Computed values

Calculations on Ca₂ScNbO₆ (No. 225) with DFT (r2SCAN) yield a density of 4.067 g/cm³, a mean distance to the nearest neighbour of 2.143 Å, a lattice constant a of 8.004 Å and a mean distance from Ca to its 12 nearest neighbours of 2.830 Å.
With DFT (r2SCAN), we obtain for Zr₆GaGe (No. 187) a density of 6.982 g/cm³, a mean distance to the nearest neighbour of 2.997 Å, a lattice constant a of 6.132 Å, a lattice constant c of 5.037 Å and a mean distance from the Ge site to its 12 nearest neighbours of 3.057 Å.
Calculations on NiZn₄Cu₂ (No. 139) with DFT (r2SCAN) yield a density of 7.906 g/cm³, a mean distance to the nearest neighbour of 2.515 Å, a lattice constant a of 5.276 Å, a lattice constant c of 6.751 Å and a mean distance from the Zn site to its 10 nearest neighbours of 2.564 Å.
With DFT (r2SCAN), we obtain for ordered Ba₀.₂₅Sr₀.₇₅O (No. 221) a density of 5.260 g/cm³, a mean distance to the nearest neighbour of 2.636 Å, a lattice constant a of 5.272 Å, a mean distance from Ba to its 6 nearest neighbours of 2.636 Å and a mean distance from Sr to its 6 nearest neighbours of 2.636 Å.